Calculated properties

Q: What does DFT-r2SCAN give for NiCo2Ru2 in P2/m?
A: The D(E) averaged from about 0.4 eV below to about 0.4 eV above E_F is 1.075 states/eV per atom, the spin polarization around the Fermi energy is -33.47 % and the max. atomic spin moment m_s is 2.072 μB.

Task: estimate the vdW-DF2 result for Ti3Ir2Ga3 in P-62m.
Answer: D(E) averaged from about 0.4 eV below to about 0.4 eV above E_F 0.543 states/eV per atom

Q: What does MACE-MPA-0 (machine-learned potential) give for PdLa2Si3 in C2?
A: The atomic volume is 21.9 Å³/atom.

Q: What does DFT-r2SCAN give for V2WTaS8 in Pmm2 (+1.6% biaxial strain in the (010) plane)?
A: The D(E) averaged from about 0.4 eV below to about 0.4 eV above E_F is 0.278 states/eV per atom, the spin polarization around the Fermi energy is -29.22 % and the max. atomic spin moment m_s is 1.302 μB.

Q: What does MACE-MPA-0 (machine-learned potential) give for ScInO2 in R-3m?
A: The formation energy is -1.73 eV atom⁻¹.

Task: estimate the DFT-r2SCAN result for Mg2PN3 in Cmc21 (-1% uniaxial strain along [001]).
Answer: strain energy per atom 0.523 meV per atom and σ (uniaxial, tension positive) -1.566 GPa

Q: What does WC give for MgAgAs-type PtTiGe (+2% uniaxial strain along [001])?
A: The atomic volume is 17.6 Å³/atom.

Task: estimate the PBEsol on HSE06 bands + spin-orbit coupling result for AlGaAsSb in Pmm2 (-1.6% biaxial strain in the (001) plane).
Answer: electron mobility averaged over all directions at 300 K 2124 cm²/Vs, electron mobility at 300 K averaged over directions in the strained plane 1887 cm²/Vs, electron mobility μ_⊥ (perpendicular to the strained plane, T = 300 K) 2599 cm²/Vs, hole mobility μ_h at 300 K (averaged over directions) 1015 cm²/Vs, average μ_h in the strain plane at 300 K 1169 cm²/Vs and hole drift mobility perpendicular to the plane of strain (T = 300 K) 706.3 cm²/Vs

Q: What does DFT-PBEsol give for Pt2RbKCs2C4 in Cm (remark: doubtful)?
A: The mean electronic dielectric constant ε_∞ is 7.260 and the directionally averaged long-wavelength refractive index is 2.694.

Task: estimate the GFN1-xTB (tight binding) result for GeSi7 in R3.
Answer: atomic volume 20.5 Å³/atom

Task: estimate the HSE06+D3 result for Hg3Ga3TeSe2I3 in P31m.
Answer: mass per unit volume 6.482 g cm⁻³, average nearest-neighbor distance 2.634 Å, unit-cell edge length a 6.931 Å, length of lattice vector c 9.095 Å, average distance between Te and its 3 nearest neighbours 2.693 Å and average distance between Se and its 3 nearest neighbours 2.508 Å

Q: What does DFT-HSE06 give for Zn2BeSTe2 in P63mc (+1.5% biaxial strain in the (11-20) plane)?
A: The perpendicular strain ε_⊥ along the (11-20) normal is -0.935 %.